DFT results

Task: estimate the RPBE//rev-vdW-DF2 result for the reaction Mo(PF3)6(g) + 2 SiH4(g) → MoSi2(s) + 6 PF3(g) + 4 H2(g) (remark: this method missed its lab check, putting depositions too far uphill).
Answer: free energy change of the reaction at 200 °C, 1 bar of each gas -4.99 eV, free energy change of the reaction at 300 °C, 1 bar of each gas -6.01 eV and free energy change of the reaction at 400 °C, 1 bar of each gas -7.03 eV

Task: estimate the HSE06 on r2SCAN geometries result for the nearest metal to an H on metal at an O vacancy holding one H (charge -1; with two electrons trapped on metals) in amorphous indium gallium zinc oxide with an atomic ratio of In:Ga:Zn = 2:1:2 (remark: such values missed their lab check; a learned potential made the glass; some sites may ionize in a larger cell; most sites are probably less stable than at charge +1).
Answer: mean absolute ⁶⁷Zn quadrupolar coupling constant C_Q over 7 sites where that atom is Zn 24.8 MHz, lower end of the range of ⁶⁷Zn C_Q magnitudes across 7 sites occupied by zinc 7.6 MHz, highest absolute value of C_Q(⁶⁷Zn) across 7 Zn-occupied sites 33.3 MHz and standard deviation (1σ) of the magnitude of the ⁶⁷Zn quadrupolar coupling constant C_Q over 7 Zn sites 9.8 MHz

Task: estimate the DFT (r2SCAN) result for an O atom (bonded to 2 In and 2 Ga at 1.92 to 2.37 Å) in a-InGaZnO₄ model prepared by cooling at 3 K/ps (defect-free, melt-quenched sample 6) (remark: such values missed their lab check; a learned potential made the glass).
Answer: electric quadrupole coupling constant C_Q of the O-17 nucleus -2.16 MHz and EFG tensor asymmetry 0.26

Q: What does rev-vdW-DF2//r2SCAN+rVV10 give for the etch step *OH + *OH → *O + H2O(g) (H2O forming from OH and a neighbouring OH; once the site has reacted with 2 HF) on clean IrO₂(110) (1.20 nm² supercell) (remark: not checked against measurements; its electronic state is in doubt; other bonds change too; the initial surface may have a lower form)?
A: The reaction energy to the adsorbed products, before desorption is 1.13 eV.

Q: What does DFT (r2SCAN) give for Fe incorporated on the B sublattice (Fe_B) in cubic BAs (M_tot = 5 μ_B at q = 0, M_tot = 4 μ_B at q = -1) (remark: the spin is unsure)?
A: The total mass-weighted distortion ΔQ (0/-1) is 0.64 amu^½ Å and the maximum ionic displacement between the 0 and -1 charge states is 0.03 Å.

Task: estimate the r2SCAN+rVV10 result for the reaction Si-O + CH3OH → Si-OCH3 + H-O of one molecule with one Si-O bond in low-k organosilicate glass (SiCOH) with a 1:3 CH3:Si ratio (Si₃₀C₁₀O₅₅H₃₀ supercell) (at a representative 1.62 Å Si–O bond, attacked Si coordinated by 4 O, leaving O by 2 Si, Si–O–Si angle 136°, before adsorption of the molecule) (remark: the glass is a bond-switching model).
Answer: q_Bader(attacked Si) 3.27 e and partial charge (Bader) on the leaving O -1.63 e

Task: estimate the hybrid DFT (HSE06) result for Ni incorporated on the Hf sublattice (Ni_Hf) in hafnon (HfSiO₄) (M_tot = 2 μ_B at q = -2, M_tot = 1 μ_B at q = -3).
Answer: total mass-weighted distortion ΔQ (-2/-3) 2.99 amu^½ Å and maximum ionic displacement between the -2 and -3 charge states 0.32 Å

Task: estimate the HISS result for an O vacancy near the interface of amorphous ZrO2 on amorphous Al2O3 (0.6 Å into the amorphous ZrO2 from interface 1, at a site bonded to 3 Zr) (remark: one site in one model; not converged with the cell's size; the same calculation in HSE06 missed its lab check).
Answer: +1/0 CTL referenced to the VBM of amorphous ZrO₂ 4.66 eV

Task: estimate the r2SCAN+rVV10 result for zb-GaN:Mg,Mo with Mg on 12.5% and Mo on 4.17% of cation sites (zero stress, one Ga₄₀Mg₆Mo₂N₄₈ special quasirandom structure (SQS)) (remark: not checked against measurements).
Answer: cell length a 4.530 Å

Q: What does r2SCAN+rVV10 give for a regular In-O bond near the interface of Al2O3 on cation-terminated In0.5Ga0.5As(001) (0.5 Å into the amorphous Al2O3 from interface 1, the upper cation-terminated (001) face of In0.5Ga0.5As against Al2O3, total charge 0, reaction: In-O + H2O → In-OH + H-O) (remark: one path at one site in one model; the products have a lower arrangement; not checked against measurements)?
A: The final-state energy on the reaction path, measured from the unreacted neutral site and isolated H₂O is -0.06 eV.

Task: estimate the DD-r2SCAN result for the La-vacancy pair (La_Zr–Va_O) in HfZrO₄ [Pc, No. 7] (chemically ordered alloy, most stable configuration at every charge state) (remark: not checked against measurements).
Answer: lowest eigenvalue of the elastic dipole tensor in charge state -1, with the Fermi level at the VBM (positive for lattice expansion) 8.8 eV, intermediate principal value of the force dipole tensor (elastic dipole, positive for dilation of the crystal) in the -1 charge state, EF at the valence band top 14.9 eV and elastic dipole tensor, max. principal value (q = -1, EF at VBM, > 0 for expansion) 16.9 eV

Q: What does r2SCAN+rVV10 give for the reaction Si-O + H2S → Si-SH + H-O of one molecule with one Si-O bond in amorphous SiO2 with one OH group to six Si (modelled as Si36O75H6) (at one 1.61 Å bond picked as typical, with the attacked Si bonded to 4 O, and the leaving O to 2 Si at an angle of 156° to the bond) (remark: not checked against measurements; the glass is a bond-switching model)?
A: The reactant complex energy with respect to the isolated molecule and the empty glass is -0.22 eV.

Task: estimate the ωB97X-D3(BJ) result for the gas-phase protolysis MoHCp2(OH) + H2O → MoCp2(OH)2 + H2.
Answer: Mo–H bond distance (reacting bond, first reactant) 1.66 Å, Mayer bond index for the Mo-H bond that reacts in the first reactant 0.84, Hirshfeld charge of Mo in the first reactant 0.49 e, H–O bond length (reacting bond, second reactant) 0.96 Å and MBO of the reacting H–O bond in reactant 2 1.00

Task: estimate the RPBE//rev-vdW-DF2 result for SiH3 adsorbed on Si-terminated tetragonal WSi2(112) precovered with 16.9 F per nm² (1.24 nm² cell) (remark: the same calculation in rev-vdW-DF2 missed its lab check on clean surfaces; the surface itself rearranges; the layer rearranges into a higher form than its reference, and a lower one may exist; an adsorbed state may be short-lived; the layer has a lower arrangement that the search missed; may include a further rebuilding of the surface).
Answer: ΔΔE_ads vs. clean surface (positive = weaker binding) 1.64 eV

Q: What does hybrid DFT (HSE06) give for Ti on Mg's site next to a vacancy of Mg in MgO [Fm-3m] (charge -2, spin 1, about C2v symmetry, nucleus: Ti with 6 O at 2.09 to 2.21 Å, part of the defect and with the most spin) (remark: transition-metal guests' couplings missed their lab check; much of the isotropic part may be the PAW potential's error; the orbital term is left out, and may be large)?
A: The isotropic hyperfine parameter a for ⁴⁷Ti is 39.4 MHz.

Task: estimate the rev-vdW-DF2//r2SCAN+rVV10 result for the reaction H2S(g) → S(surface) + H2(g) on initially bare TiN(100), after adsorbing 16.8 S per nm² (0.71 nm² cell) (remark: not checked against measurements; a rebuilt layer, which a real surface needn't reach; the slab may be too thin).
Answer: average reaction energy from zero to this coverage -0.03 eV